DFT results

PBEsol+D3(BJ) run on (010) ordered AgCl0.5Br0.5 surface (Fmm2), 11.8 Å film finished: calculated smallest direct gap = 1.657 eV
HISS run on (10-10) MgCN2 surface (R-3m), 4.7 Å film finished: calculated smallest direct gap = 1.431 eV
r²SCAN run on FrLiPo (P4/nmm), (100) surface, 12.9 Å film finished: calculated smallest direct gap = 1.737 eV
PBEsol+D3(BJ) run on (001) LiO2 surface (Pbca), 7.4 Å film finished: calculated smallest direct gap = 0.400 eV